First-principles data

- orthorhombic CoPt<sub>2</sub>Cu<sub>3</sub> (space group Pmmm, no. 47): PBEsol K<sub>0</sub> 212 GPa